Crystal  System  Theory  Remark  Reaction energy with each species adsorbed separately [eV]
the reaction CHCHCCHCH* → CHCHCCHC* + H* on Si-terminated C49-TiSi2(021) (axes a < c < b)  -  r2SCAN+rVV10//rev-vdW-DF2  not checked against measurements  0.28
Ru(acac)3(ad) → Ru(acac)2(ad) + acac(ad) at the ruthenium (0001) surface  acac: acetylacetonate  optB88-vdW//rev-vdW-DF2  this method puts whole depositions too far uphill; an adsorbed state has a lower form, perhaps behind a barrier  -1.63